| Formula | Space group | Case | Method | Remark | Result |
|---|---|---|---|---|---|
| zinc-blende Ge0.5Si0.5 | - | Ba_Si center | DD-RSH-CAM | not converged with the cell's size; a charge may not be stable | zero-phonon transition energy for hole capture by the q = -1 defect 0.65 eV |
| YAG (YAG) | Ia-3d, cubic | Ni_Al center, on the 16a site with 6 O neighbours at a mean 1.92 Å | r²SCAN with HSE06 band edges | this method missed its lab check on levels | ZPL energy for electron capture by the 0 charge state 3.67 eV; dFC (electron capture, initial charge state 0) 1.26 eV; avg. phonon energy (e⁻ capture at q = 0) 76 meV; lower limit of the Huang-Rhys parameter for electron capture at q = 0 16.5; classical barrier height Eb for radiationless electron capture at defect charge 0 1.14 eV; emission bandwidth at 300 K for electron capture by a center of charge 0 0.77 eV |
| trigonal lithium niobate | - | Ni_Li center | HSE06 | a charge may not be stable; this method missed its lab check on levels | ZPL energy for electron capture by the +2 charge state 3.91 eV; dFC (electron capture, initial charge state +2) 1.38 eV; avg. phonon energy (e⁻ capture at q = +2) 73 meV; lower limit of the Huang-Rhys parameter for electron capture at q = +2 18.9; classical barrier height Eb for radiationless electron capture at defect charge +2 1.15 eV; PL peak position for radiative electron capture by the +2 charge state 2.52 eV |
| 4H-silicon carbide | P63mc, hexagonal | Mo_i center | DD-RSH-CAM | a lower state may be missing; this method missed its lab check on levels | zero-phonon transition energy for hole capture by the q = 0 defect 2.03 eV; dFC (hole capture, initial charge state 0) 0.40 eV; average phonon energy for hole capture in charge state 0 82 meV; HR factor S, lower limit (h⁺ capture, charge state 0) 4.8; classical activation energy for non-radiative capture of a hole by the defect with charge 0 1.66 eV; luminescence band maximum for radiative capture of a hole by the defect with charge 0 1.63 eV |